compound, system, functional, remark, "ΔE_seg for the lowest-energy segregation site, bulk Au interstitial reference (negative = attractive) [eV]"
C impurity at the Sigma 11 (113) symmetric tilt boundary about [1-10] in fcc Au, areal solute density 1/0.71 nm⁻², DFT (PBEsol), the same calculation in r2SCAN missed its lab check, -0.72